First-principles data

gas-phase reaction BH2(OEt) → BH2 + OEt | PBE0-D3(BJ) | B-L bond length in the reactant (L = leaving ligand, bound through O) 1.338 angstrom | cumulative Wiberg-Mayer bond order of the leaving ligand to the remaining fragment 1.31 | relaxed bond stiffness (inverse compliance) of the bond being cleaved 709 N/m | Bader fragment charge of the leaving ligand before dissociation -0.77 e | De to unrelaxed fragments 604 kJ mol⁻¹